monoclinic SrTeSe (space group Cc); AFQMC; cohesive energy: 3.603 eV/atom